Calculations on NbRu₃RhGa₃ (R3̄m) (spin-orbit: if heavy) with phonons alone in r2SCAN, at 300 K yield a phonon-limited resistivity at 300 K in r2SCAN, with any correction for spin-orbit coupling of 11.75 μΩ cm and a mean free path of electrons at 300 K in r2SCAN, with any correction for spin-orbit coupling of 14.2 nm.
Calculations on Mo₂OsAl₄B₂ (Cmmm) (spin-orbit: if heavy) with the Boltzmann equation for a metal (on r2SCAN's electron-phonon coupling, with PBEsol's spin-orbit correction) yield a phonon-limited resistivity at 300 K in r2SCAN, with any correction for spin-orbit coupling of 39.10 μΩ cm, a phonon-limited resistivity at 300 K along the best direction of 22.06 μΩ cm, a ratio of the highest to the lowest resistivity by direction of 11.28, a mean free path of electrons at 300 K in r2SCAN, with any correction for spin-orbit coupling of 10.8 nm, a Drude lifetime of the electrons at 300 K in r2SCAN, with any correction for spin-orbit coupling of 21.5 fs and a resistivity at 300 K of a square wire 8 nm wide in r2SCAN, with any correction for spin-orbit coupling of 38.6 μΩ cm.
Calculations on C49 ZrSi₂ (spin-orbit: if heavy) with phonons alone in r2SCAN, at 300 K yield a phonon-limited resistivity at 300 K in r2SCAN, with any correction for spin-orbit coupling of 16.90 μΩ cm and a mean free path of electrons at 300 K in r2SCAN, with any correction for spin-orbit coupling of 15.1 nm.
With the Boltzmann equation for a metal (on r2SCAN's electron-phonon coupling, with PBEsol's spin-orbit correction), we obtain for Pt5AlTe2 (I4/mmm) (spin-orbit: if heavy) a phonon-limited resistivity at 300 K in r2SCAN, with any correction for spin-orbit coupling of 78.52 μΩ cm, a phonon-limited resistivity at 300 K along the best direction of 59.92 μΩ cm, a ratio of the highest to the lowest resistivity by direction of 3.45, a mean free path of electrons at 300 K in r2SCAN, with any correction for spin-orbit coupling of 4.1 nm, a Drude lifetime of the electrons at 300 K in r2SCAN, with any correction for spin-orbit coupling of 10.3 fs and a resistivity at 300 K of a square wire 8 nm wide in r2SCAN, with any correction for spin-orbit coupling of 73.2 μΩ cm.
With the Boltzmann equation for a metal (on r2SCAN's electron-phonon coupling, with PBEsol's spin-orbit correction), we obtain for MgZrSb (P4/nmm) (spin-orbit: if heavy) a phonon-limited resistivity at 300 K in r2SCAN, with any correction for spin-orbit coupling of 15.28 μΩ cm, a phonon-limited resistivity at 300 K along the best direction of 10.39 μΩ cm, a ratio of the highest to the lowest resistivity by direction of 25.26, a mean free path of electrons at 300 K in r2SCAN, with any correction for spin-orbit coupling of 22.1 nm, a Drude lifetime of the electrons at 300 K in r2SCAN, with any correction for spin-orbit coupling of 36.7 fs and a resistivity at 300 K of a square wire 8 nm wide in r2SCAN, with any correction for spin-orbit coupling of 33.7 μΩ cm.
With the Boltzmann equation for a metal (on r2SCAN's electron-phonon coupling, with PBEsol's spin-orbit correction), we obtain for HfZr₂Pd₃Pt₆ (P4/mmm) (spin-orbit: if heavy) a phonon-limited resistivity at 300 K in r2SCAN, with any correction for spin-orbit coupling of 15.17 μΩ cm, a phonon-limited resistivity at 300 K along the best direction in r2SCAN, with any correction for spin-orbit coupling of 14.98 μΩ cm, a ratio of the highest to the lowest resistivity by direction in r2SCAN, with any correction for spin-orbit coupling of 1.04, a mean free path of electrons at 300 K of 60.4 nm, a Drude lifetime of the electrons at 300 K in r2SCAN, with any correction for spin-orbit coupling of 75.5 fs and a resistivity at 300 K of a square wire 8 nm wide in r2SCAN, with any correction for spin-orbit coupling of 56.5 μΩ cm.
Calculations on Sc₂CBr (R3̄m) (spin-orbit: if heavy) with phonons alone in r2SCAN, at 300 K yield a phonon-limited resistivity at 300 K in r2SCAN, with any correction for spin-orbit coupling of 51.98 μΩ cm and a mean free path of electrons at 300 K in r2SCAN, with any correction for spin-orbit coupling of 3.8 nm.
With phonons alone in r2SCAN, at 300 K, we obtain for ScMgGaAl₅ (P4/mmm) (spin-orbit: if heavy) a phonon-limited resistivity at 300 K in r2SCAN, with any correction for spin-orbit coupling of 9.12 μΩ cm and a mean free path of electrons at 300 K in r2SCAN, with any correction for spin-orbit coupling of 13.8 nm.
Calculations on 3R-CaSi₂ (spin-orbit: if heavy) with phonons alone in r2SCAN, at 300 K yield a phonon-limited resistivity at 300 K in r2SCAN, with any correction for spin-orbit coupling of 40.81 μΩ cm and a mean free path of electrons at 300 K in r2SCAN, with any correction for spin-orbit coupling of 14.8 nm.
With phonons alone in r2SCAN, at 300 K, we obtain for Zr₂BeP₂ (P6₃/mmc) (spin-orbit: if heavy) a phonon-limited resistivity at 300 K in r2SCAN, with any correction for spin-orbit coupling of 29.28 μΩ cm and a mean free path of electrons at 300 K in r2SCAN, with any correction for spin-orbit coupling of 8.5 nm.
With phonons alone in r2SCAN, at 300 K, we obtain for TiSiS (P4/nmm) (spin-orbit: if heavy) a phonon-limited resistivity at 300 K in r2SCAN, with any correction for spin-orbit coupling of 28.84 μΩ cm and a mean free path of electrons at 300 K in r2SCAN, with any correction for spin-orbit coupling of 13.2 nm.
With phonons alone in r2SCAN, at 300 K, we obtain for Sc₅As₄Se (I4/m) (spin-orbit: if heavy) a phonon-limited resistivity at 300 K in r2SCAN, with any correction for spin-orbit coupling of 16.78 μΩ cm and a mean free path of electrons at 300 K in r2SCAN, with any correction for spin-orbit coupling of 16.5 nm.
With the Boltzmann equation for a metal (on r2SCAN's electron-phonon coupling, with PBEsol's spin-orbit correction), we obtain for Hf₄ZrAl₃C₇ (P3m1) (spin-orbit: if heavy) a phonon-limited resistivity at 300 K in r2SCAN, with any correction for spin-orbit coupling of 26.29 μΩ cm, a phonon-limited resistivity at 300 K along the best direction of 17.82 μΩ cm, a ratio of the highest to the lowest resistivity by direction of 30.08, a mean free path of electrons at 300 K in r2SCAN, with any correction for spin-orbit coupling of 17.9 nm, a Drude lifetime of the electrons at 300 K in r2SCAN, with any correction for spin-orbit coupling of 21.6 fs and a resistivity at 300 K of a square wire 8 nm wide in r2SCAN, with any correction for spin-orbit coupling of 42.7 μΩ cm.
With the Boltzmann equation for a metal (on r2SCAN's electron-phonon coupling, with PBEsol's spin-orbit correction), we obtain for TaMo₂N (P4/nmm) (spin-orbit: if heavy) a phonon-limited resistivity at 300 K in r2SCAN, with any correction for spin-orbit coupling of 13.25 μΩ cm, a phonon-limited resistivity at 300 K along the best direction of 9.60 μΩ cm, a ratio of the highest to the lowest resistivity by direction of 5.73, a mean free path of electrons at 300 K in r2SCAN, with any correction for spin-orbit coupling of 15.8 nm, a Drude lifetime of the electrons at 300 K in r2SCAN, with any correction for spin-orbit coupling of 15.6 fs and a resistivity at 300 K of a square wire 8 nm wide in r2SCAN, with any correction for spin-orbit coupling of 24.6 μΩ cm.
With phonons alone in r2SCAN, at 300 K, we obtain for Cr6AlSi2B6 (Cmmm) (spin-orbit: if heavy) a phonon-limited resistivity at 300 K in r2SCAN, with any correction for spin-orbit coupling of 16.31 μΩ cm and a mean free path of electrons at 300 K in r2SCAN, with any correction for spin-orbit coupling of 13.1 nm.
With phonons alone in r2SCAN, at 300 K, we obtain for Ni₃ZnGa₂ (P6/mmm) (spin-orbit: if heavy) a phonon-limited resistivity at 300 K in r2SCAN, with any correction for spin-orbit coupling of 9.29 μΩ cm and a mean free path of electrons at 300 K in r2SCAN, with any correction for spin-orbit coupling of 13.6 nm.